{"compound": "monoclinic ZrO2", "system": "(C_O–Y_Zr) defect complex, charge 0, spin 1/2, on the O site with 3 Zr at a mean 2.09 Å, about C1 symmetry, nucleus: Zr with 7 O at 2.07 to 2.26 Å, 3.12 Å from the atom with the most spin", "method": "PBEsol on HSE06 geometries", "remark": "the isotropic part is numerically unsure by about 3 MHz; the isotropic part lacks core polarization", "isotropic component of the ⁹¹Zr hyperfine tensor [MHz]": -10.1}
{"compound": "HfZrO4", "space_group": "Pc", "system": "Ti on Hf's site next to Y on Zr's site, polar orthorhombic phase, Hf and Zr in alternate (001) planes, charge 0, spin 1/2, about C1 symmetry, nucleus: Zr with 7 O at 1.98 to 2.29 Å, 3.15 Å from the atom with the most spin", "method": "PBEsol on HSE06 geometries", "remark": "hardly checked against measurements for such a metal; a lower, rearranged state exists; the isotropic part is numerically unsure by about 3 MHz; the isotropic part lacks core polarization", "isotropic component of the ⁹¹Zr hyperfine tensor [MHz]": 2.83}